The neutral antimony self-interstitial (Sb_i) in GeSb2Se4 (space group R3m) (28-atom supercell) was studied in r²SCAN+rVV10, where its calculated energy gap between occupied and unoccupied states equals 0.000 eV.